monoclinic hafnium oxide, tin on the hafnium site adjacent to sulfur on the oxygen site, charge +1, spin 1/2, on the O site with 3 Hf at a mean 2.08 Å, about C1 symmetry, nucleus: S with 1 Sn at 2.33 Å, 2 O at 2.37 to 2.61 Å and 3 Hf at 2.48 to 2.88 Å, part of the defect and with the most spin
functional: DFT-HSE06
remark: this charge is never the stable one
³³S nuclear quadrupole coupling constant: -27.6 MHz
nuclear quadrupole coupling asymmetry η: 0.71
net spin within the atom's Voronoi cell: 0.481 electrons
s-orbital spin population in the atom's PAW sphere: 0.013 electrons
net p-electron spin within the atom's projector augmented-wave sphere: 0.316 electrons
d-orbital spin population in the atom's PAW sphere: 0.005 electrons

F-terminated Si(100)-(2×1) (one F per dimer atom), C atom (bonded to 2 H, C and Al; one of 3 alike) of intact adsorbed AlEt3, surface concentration Γ = 0.85 nm⁻²
functional: r²SCAN ΔSCF on r²SCAN+rVV10 geometries
remark: its lab check passed, but had no case like this; at best metastable, as a reacted form is lower
C 1s core-level binding energy (CLBE, from the surface's pre-adsorption vacuum level, aligned to one measured peak): 288.27 eV

uncovered (110) face of tantalum, surface Ta atom (bonded to 2 H and 10 Ta, and to C of the adsorbate; 0.1 Å above the adsorbate-free surface's top heavy atom) beside reacted GaEt3 (split into C2H5Ga (on Ta), C2H5 (on Ta), C2H4 (on Ta) and H (on Ta)), surface concentration Γ = 0.81 nm⁻²
functional: r²SCAN ΔSCF on r²SCAN+rVV10 geometries
remark: its lab check passed, but had no case like this; other products may be lower
Ta 4f7/2 core-level binding energy (CLBE, Fermi-level reference, aligned to one measured peak): 22.14 eV
EB(Ta 4f7/2) − EB(substrate Ta 4f7/2): 0.57 eV
initial-state contribution to the Ta 4f7/2 core-level shift relative to the substrate peak: 0.58 eV
Ta 4f7/2 core-level shift from the substrate line (final-state part only): -0.01 eV

CO-precovered Ir(111) (7.8 CO per nm²) with adsorbed COOH, simulation cell of 1.03 nm² in the surface plane
functional: rev-vdW-DF2
remark: the layer rearranges into a higher form than its reference, and a lower one may exist
shortest O–Ir bond length between adsorbate and surface: 2.13 Å
shortest C–Ir bond length between adsorbate and surface: 2.01 Å
r_max(O–C), adsorbate-internal bonds: 1.32 Å
O-H bond length of the adsorbed species: 0.98 Å

non-crystalline AlN, reaction Al-N + CH3OH → Al-OCH3 + H-N of one molecule with one Al-N bond, lowest value found among bonds of this type
functional: r²SCAN on r²SCAN+rVV10 geometries
remark: the same calculation in r2SCAN+rVV10 missed its lab check on reaction energies; a learned potential made the glass; the search is unsure in glasses with a metal
ΔrE relative to the infinitely separated molecule and glass, negative if exoergic: 1.51 eV

transformation of H2O2 plus SiF(OH)3 into H2O plus SiF(OH)2(OOH) under aqueous conditions, 1 M undissociated species in pure water, implicit solvent only
functional: DLPNO-CCSD(T)/CBS//B3LYP-D4 plus ωB97M-V/SMD solvation
remark: checked against only a few measurements
reaction free energy at 25 °C: 29.1 kJ mol⁻¹

Nb (niobium) [Im-3m], under (110)[001] shear, all other stress components relaxed
functional: DFT-r2SCAN
strain along the plane normal under 1.4% shear: -0.2 %
strain along the plane normal under 2.4% shear: -0.5 %

ordered Hf0.5Zr0.5O2 [Pc], scandium on the hafnium site adjacent to nitrogen on the oxygen site, ordered alloy, lowest-energy configuration for each charge state
functional: DFT-HSE06
remark: the supercell may bias an open shell's anisotropy; not checked against measurements
ΔEf (q = +1, EF = E_VBM) at a hydrostatic volume change ΔV/V0 = -1.5%: 89 meV
ΔEf (q = +1, EF = E_VBM) at a hydrostatic volume change ΔV/V0 = +1.5%: -95 meV
change in defect formation energy at -2% biaxial strain in the (001) plane for charge state +1, with the Fermi level at the VBM: 44 meV
formation energy relative to the unstrained crystal at -1% strain under [100] uniaxial stress, charge +1, Fermi energy at the valence band edge: -23 meV
formation energy relative to the unstrained crystal at +1% strain under [100] uniaxial stress, charge +1, Fermi energy at the valence band edge: 21 meV

gas-phase dissociation Cu(nacnac)(NCMe) → Cu(NCMe) + nacnac, NCMe: acetonitrile, nacnac: N,N'-dimethyl-2,4-pentanediiminato
functional: PBE0-D3(BJ)//ωB97X-D3(BJ)
remark: not checked against measurements
bond dissociation energy at 0 K: 4.00 eV

amorphous indium gallium zinc oxide with an atomic ratio of In:Ga:Zn = 3:2:1, O atom (neighbours In at 2.04 Å (which has 6 O), In at 2.07 Å (5 O), In at 2.12 Å (6 O); 2.58 Å from the defect) at an O vacancy (charge 0; the missing O was bonded to 3 In and 1 Ga; nearest metals Ga at 1.6 Å, In at 2.0 Å, In at 2.6 Å, In at 2.6 Å and In at 3.6 Å)
functional: r²SCAN with half a core hole
remark: such values missed their lab check; a learned potential made the glass
ΔE_onset (O K-edge XAS, relative to the same atom without the defect): -0.30 eV
change in oxygen K-edge X-ray absorption centroid energy from that of the same atom without the defect: -0.19 eV

reaction Rh(cod)Cp(g) + 23/2 O3(g) → Rh(s) + 13 CO2(g) + 17/2 H2O(g), cod: 1,5-cyclooctadiene
functional: r²SCAN+rVV10//rev-vdW-DF2
remark: this method missed its lab check, putting depositions too far uphill
reaction energy (electronic): -91.85 eV
ΔG_rxn (200 °C, each gas at 1 bar): -97.57 eV
ΔG_rxn (300 °C, each gas at 1 bar): -98.87 eV
ΔG_rxn (400 °C, each gas at 1 bar): -100.14 eV

Ti adatom on monolayer WSe2, biaxial tensile strain ε = 3%, single-adatom limit
functional: r²SCAN+rVV10
distance to the closest Se atom at the transition state for the easiest surface hop: 2.57 Å
transition-state height above the clean surface's topmost atom, for the lowest-barrier hop: 1.92 Å
Bader charge at the saddle point for the most favorable hop: 0.69 e
size of the adatom's Hirshfeld spin moment at the activated state of the easiest hop: 2.88 μ_B

amorphous In2O3 (a-In2O3), O atom (bonded to 4 In; 3.92 Å from the defect) at an O vacancy with one H 2.8 Å away (charge -1; as H on metal; the missing O was bonded to 4 In; the metals nearest to the vacant site are In at 1.8 Å, In at 2.1 Å, In at 2.1 Å, In at 2.6 Å and In at 3.7 Å)
functional: HSE06 on r²SCAN geometries
remark: such values missed their lab check; a learned potential made the glass; it may ionize in a larger cell; metals trap two of the electrons, and in HSE06 such forms are almost never as stable as charge +1
nuclear quadrupole coupling constant C_Q of ¹⁷O: 0.83 MHz

the reaction Mo(CH2CHCH2)Cp(CO)2* → Mo(cyclo[CCHCHCHCH])(CH2CHCH2)(CO)2* + H* on Mo(110) precovered with 4.6 O per nm², 1.75 nm² cell
functional: harmonic transition-state theory on RPBE//rev-vdW-DF2
remark: the barrier may be too high, as the path starts above the reactants' lowest state; any barrier to entering the layer is left out; may be too fast, as any rise to the separated fragments isn't counted
log10(reaction probability per collision from the gas) at 300 °C, site blocking by the layer ignored: -7.7

the gas-phase reaction Ru(C2H5)Cp(CO)2 + SiCl(OSiH3)3 → RuCpCl(CO)2 + Si(OSiH3)3(CH2CH3), second reactant: a molecular model of a chloride; surface modeled: silica
functional: ωB97M-V//ωB97X-D3(BJ)
remark: not checked against measurements
ΔG_rxn (100 °C, 1 bar): -6.2 kJ mol⁻¹
ΔG_rxn (200 °C, 1 bar): -6.6 kJ mol⁻¹
ΔG_rxn (300 °C, 1 bar): -7.1 kJ mol⁻¹
ΔG_rxn (400 °C, 1 bar): -7.7 kJ mol⁻¹

2H-tungsten disulfide, nitrogen on the sulfur site, 2H phase, experimental lattice constants, charge state 0, C_3v symmetry
functional: DFT-PBEsol
average N–W bond length over 3 bonds to the defect N: 2.010 Å

one H2 molecule on free-standing monolayer 1H-MoSe2 with one Se vacancy in the upper face, dissociated and chemisorbed
functional: RPBE-D3(0) on r²SCAN+rVV10 geometries
remark: one such state, which may not be the lowest
net magnetic moment: 2 μ_B

Ga2Se2Te quintuple layer of α-In2Se3 type (Te-Ga-Se-Ga-Se from the top), the polar form is the one with its fourfold metal below, lowest form kept from a search in a 2×2 cell, on the polar form's lattice, space group Cm
functional: r²SCAN+rVV10
remark: not checked against measurements; the gap closes away from the polar form, so it's sensitive to the k-mesh; only roughly relaxed, and may have returned to the polar or another known form
relative energy (polar phase set to zero): -90.00 meV per 5-atom cell

amorphous In-Ga-Zn oxide (In:Ga:Zn = 1:1:4), In atom (bonded to 5 O; 2.74 Å from the defect) at an O vacancy holding two H (charge +2; as one H on metal and a hydroxyl; the missing O was bonded to 1 In, 1 Ga and 2 Zn; nearest metals Ga at 1.9 Å, Zn at 2.0 Å, In at 2.6 Å, Ga at 3.3 Å and Zn at 3.5 Å)
functional: HSE06 on r²SCAN geometries
remark: such values missed their lab check, which had only other elements; a learned potential made the glass; the structure isn't a minimum in HSE06
indium-115 quadrupolar coupling C_Q: 290 MHz

antipolar orthorhombic (Pbca) ZrO2 with Se on 3.12% of the anion sites, Zr32O62Se2 periodic cell, no epitaxial constraint, relaxed lattice
functional: r²SCAN+rVV10
cell volume divided by the number of cation sites: 34.45 Å^3

amorphous In-Ga-O with In:Ga = 1:2, O atom (bonded to 2 In and 1 Ga; 3.03 Å from the defect) at an O vacancy holding two H (charge 0; as two H on metals; the missing O was bonded to 2 In and 1 Ga; nearest metals Ga at 1.9 Å, Ga at 2.7 Å, In at 2.9 Å, Ga at 3.2 Å and In at 3.3 Å)
functional: DFT-r2SCAN
remark: such values missed their lab check; a learned potential made the glass
nuclear quadrupole coupling constant C_Q of ¹⁷O: 6.02 MHz
asymmetry parameter of the nuclear quadrupole interaction: 0.30

Ge solute at the (11-21)[1-100] symmetrical tilt grain boundary in hcp Ru, one impurity atom per 0.84 nm²
functional: DFT-r2SCAN
remark: not checked against measurements; the host has moments that may be an artifact
energy change on moving the solute from a substitutional site in bulk Ru to its most stable site on either fracture surface: -2.55 eV

uncovered monoclinic WO3 (001), etch step Br2(g) → Br (on 1 O) + Br (on 1 W) (Br2 breaking its Br-Br bond), lateral cell area of 1.08 nm²
functional: RPBE//r²SCAN+rVV10
remark: not checked against measurements
adsorption energy of the reactant in the initial state, negative when bound: 0.26 eV
ΔE from the separated reactants to the product: 2.03 eV

a 3-atom Mg cluster on α-cristobalite SiO2(101) with 2.4 OSiMe3 and 2.4 OH per nm², lowest heaped or upright form
functional: r²SCAN+rVV10
remark: may include a change of the surface itself; an atom lies within the surface
shortest Mg-Mg internuclear distance in the cluster: 3.07 Å
shortest distance to a surface O atom: 2.16 Å
qB(cluster): 0.38 e
cluster net spin magnetic moment from Hirshfeld analysis: 0.0 μ_B
E_adh (vs. isolated cluster at its as-adsorbed geometry, positive if bound): 0.65 eV

galena (PbS) [Fm-3m], interstitial Cr
functional: DFT-HSE06
minimum Cr–S interatomic distance in charge state +2: 2.42 Å
minimum Cr–S interatomic distance in charge state +1: 2.50 Å

gas-phase reaction AlF3 + CH3CH2OH → Al(CH3CH2O)F2 + HF
functional: collision-limit rate theory on r²SCAN-D4//ωB97X-D3(BJ)
remark: the same calculation in ωB97M-V missed its lab check on rates; no saddle was found, and the real rate may be far lower; the pair may be trapped as a complex
log10 k∞ at 100 °C (upper limit, k∞ in cm³ molecule⁻¹ s⁻¹): -15.3
log10 k∞ at 200 °C (upper limit, k∞ in cm³ molecule⁻¹ s⁻¹): -14.1
log10 k∞ at 300 °C (upper limit, k∞ in cm³ molecule⁻¹ s⁻¹): -13.3
log10 k∞ at 400 °C (upper limit, k∞ in cm³ molecule⁻¹ s⁻¹): -12.7

uncovered (111) face of platinum, Cl atom (in ClH2Si; bonded to Si, and to Pt of the surface) of the adsorbed product of the step SiH2Cl2 → SiH2Cl* + Cl*, surface concentration Γ = 0.94 nm⁻²
functional: RPBE ΔSCF on r²SCAN+rVV10 geometries
remark: its lab check passed, but had no case like this; the program warned about the relaxation's electronic state; the product may have lower forms
Cl 2p3/2 core-level binding energy (CLBE, Fermi-level reference, aligned to one measured peak): 198.69 eV

bare CoSi2(111), ending in a Si-Co-Si trilayer, surface Si atom (bonded to 3 Co and 3 Si, and to Cl of the adsorbate; 0.1 Å below the adsorbate-free surface's top heavy atom) beside reacted GaCl3 (split into Cl2Ga (on Co and Si) and Cl (on Co and Si)), coverage 0.91 per nm²
functional: RPBE ΔSCF on r²SCAN+rVV10 geometries
remark: its lab check passed, but had no case like this; other products may be lower
Si 2p3/2 core-level binding energy (CLBE, Fermi-level reference, aligned to one measured peak): 99.56 eV
EB(Si 2p3/2) − EB(substrate Si 2p3/2): 0.06 eV

the third transition state in the aqueous oxidation of the Si-Si bond of SiF3-SiH3 (a cluster model of silicon) by HO2⁻, 3 further explicit waters, etchant at 1 mol/L, multistep oxidation; at this point: Si-O breaks
functional: B3LYP-D4/C-PCM
Si–Si_LG distance (LG: leaving group): 2.368 Å
imag. freq. (abs. value): 53 cm-1

rearranged form of bare β-Si3N4(0001), after adsorbing 4.0 Cl per nm², removal of one surface atom as SiCl4(g), 1.50 nm² cell
functional: rev-vdW-DF2//r²SCAN+rVV10
remark: not checked against measurements; a rebuilt layer, which a real surface needn't reach; an upper bound
minimum removal energy over the sites sampled, any ligands coming from the surface: 7.83 eV

reaction Ru(EtCp)2* → Ru(EtCp)* + (EtCp)* on Al-terminated RuAl(100) precovered with 6.2 CH3 per nm², simulation cell of 1.61 nm² in the surface plane
functional: r²SCAN+rVV10//rev-vdW-DF2
remark: the same calculation in rev-vdW-DF2 missed its lab check on clean surfaces' barriers; only an estimate, as no saddle converged
Ea from the adsorbed reactant: 2.68 eV
apparent activation barrier, referenced to the gas-phase reactant: 1.71 eV

the reactant complex of the gas-phase oxidative addition WCp2 + SiH2Cl2 → W(SiH2Cl)Cp2Cl, triplet
functional: PW6B95-D3(BJ)//ωB97X-D3(BJ)
remark: not checked against measurements; strong spin-orbit coupling is left out
H(298 K) − ΣH(free reactants, 298 K): -53.7 kJ mol⁻¹